Calculated properties

Calculations on a neutral Hg vacancy in Hg3S2F2 [I213] (28-atom cell, from the pure elements) with r2SCAN+rVV10 (remark: doubtful: the cell, or its vacuum, may be too small for this result) yield a defect formation energy of 1.96 eV.
With r2SCAN-L, we obtain for a neutral P vacancy (site 1 of 5) in In7P5As2 [P1] (28-atom cell, from the pure elements) (remark: doubtful: it includes the strain energy of another functional's geometry) a defect formation energy of 2.61 eV.
With DFT (r2SCAN), we obtain for a neutral sulfur monovacancy (V_S) in ordered PbS0.5Se0.5 [P4/mmm, no. 123] (32-atom supercell, referenced to the pure elements) a defect formation energy of 2.30 eV.
With DFT (PBEsol), we obtain for a neutral H interstitial in RbKPb2I6 [R3] (30-atom cell, from the pure elements) a defect formation energy of 2.02 eV.
With DFT-LDA, we obtain for a neutral zirconium monovacancy (V_Zr) in Sc3ZrO [Pm-3m, no. 221] (40-atom supercell, referenced to the pure elements) (remark: doubtful: it includes the strain energy of another functional's geometry) a defect formation energy of 1.04 eV.
Calculations on a neutral sulfur monovacancy (V_S) (site 2 of 4) in ordered Cd0.75Zn0.25S [Cc, no. 9] (32-atom supercell, referenced to the pure elements) with MACE-MPA-0 (machine-learned potential) yield a defect formation energy of 2.63 eV.
With SevenNet-0+D3(BJ) (machine-learned potential), we obtain for the neutral gallium self-interstitial (Ga_i) in LiGaAs2O7 [C2, no. 5] (33-atom supercell, referenced to the pure elements) a defect formation energy of -0.14 eV.
With SevenNet-l3i5 (machine-learned potential), we obtain for a neutral silver-on-lanthanum antisite defect (Ag_La) in La2Ni3AgSi4 [P-4m2, no. 115] (30-atom supercell, referenced to the pure elements) a defect formation energy of 3.30 eV.
Calculations on a neutral rubidium monovacancy (V_Rb) in Cs2RbGaF6 [Fm-3m, no. 225] (40-atom supercell, referenced to the pure elements) with SevenNet-0 (machine-learned potential) yield a defect formation energy of 3.96 eV.
With DFT (r2SCAN), we obtain for a neutral fluorine monovacancy (V_F) (site 3 of 3) in PdAg2F5 [P-1, no. 2] (32-atom supercell, referenced to the pure elements) (remark: doubtful) a defect formation energy of 2.87 eV.
Calculations on a neutral vanadium-on-scandium antisite defect in ScVO4 [P2/c, no. 13] (48-atom supercell, referenced to the pure elements) with r2SCAN+D3(BJ) yield a defect formation energy of 3.80 eV.
Calculations on a neutral gallium monovacancy (V_Ga) (3-fold site) in Sr6Ga5N [R-3c, no. 167] (24-atom supercell, referenced to the pure elements) with BEEF-vdW (remark: doubtful: it includes the strain energy of another functional's geometry) yield a defect formation energy of 1.40 eV.